{"compound": "gas-phase reaction Si(CH3)3(OH) → Si(CH3)2(O) + CH4", "method": "rev-vdW-DF2//PBE0-D3(BJ)", "remark": "not checked against measurements", "ΔrH(298 K) [kJ/mol]": 140.6}
{"compound": "gas-phase reaction MoOF4 + SiH3NHSiH3 → Mo(N(SiH3)2)(OH)F4", "system": "second reactant: a molecular model of an imide bridge; surface modeled: silicon nitride", "method": "PW6B95-D3(BJ)//ωB97X-D3(BJ)", "remark": "not checked against measurements", "ΔrH(298 K) [kJ/mol]": 49.4}
{"compound": "gas-phase reaction GaH2(OEt) → GaH3 + MeCHO", "method": "ωB97M-V//PBE0-D3(BJ)", "remark": "not checked against measurements", "ΔH_rxn at 298 K [kJ/mol]": 124.0, "Gibbs energy change on reaction at 298 K and 1 bar [kJ/mol]": 81, "Gibbs energy change on reaction at 500 K and 1 bar [kJ/mol]": 51, "Gibbs energy change on reaction at 700 K and 1 bar [kJ/mol]": 22}
{"compound": "gas-phase reaction GaCl2(NiPr2) → GaCl2(NHiPr) + propene", "method": "ωB97M-V//PBE0-D3(BJ)", "remark": "not checked against measurements", "ΔH_rxn at 298 K [kJ/mol]": 67.9, "Gibbs energy change on reaction at 298 K and 1 bar [kJ/mol]": 9, "Gibbs energy change on reaction at 500 K and 1 bar [kJ/mol]": -31, "Gibbs energy change on reaction at 700 K and 1 bar [kJ/mol]": -71}